According to HSE06 hybrid DFT, orthorhombic Bi₂InZr₂Hf₄ (Amm2, #38) has a volume of 23.1 Å³ per atom. According to r2SCAN meta-GGA, cubic Fe₃Si (Fm3̄m, #225) (-1.5% [111] uniaxial strain) has a computed band gap of 0.00 eV. When unstrained Fe3Si (Fm-3m) is measured, the band gap is 0 eV (metallic, no gap). At the MACE-MPA-0 (machine-learned potential) level, hexagonal Co₃Si (P6₃/mmc, #194) (+1.5% [11̄00] uniaxial strain) shows a volume of 10.7 Å³ per atom. At the HSE06+D3 level, C7H6N2 (P21) shows a computed band gap of 4.36 eV. At the TM level, wurtzite HgS shows a formation energy of -0.12 eV per atom. In experiments on HgS (red, P3121), the formation enthalpy is -13.9 kcal/mol (298 K). According to DFT (PBEsol), orthorhombic La₄Eu₄Sb₃As (Amm2, #38) has a volume of 30.3 Å³ per atom. At the PET-MAD-S 1.6 (machine-learned potential) level, a 2D sheet of ordered SnS₀.₅Se₀.₅ (biaxial in-plane strain ε = +0.75%) (remark: doubtful: it relaxed to a cell whose proportions differ from the given one's by over 8%) shows an energy relative to the unstrained cell of 0.637 meV/atom and a mean in-plane stress, positive in tension of 0.287 N/m. According to HSE06 hybrid DFT, tetragonal Ga₄ZnLiCo₆ (I4/mmm, #139) (under biaxial strain of -0.5% in the (100) plane) has a computed band gap of 0.00 eV.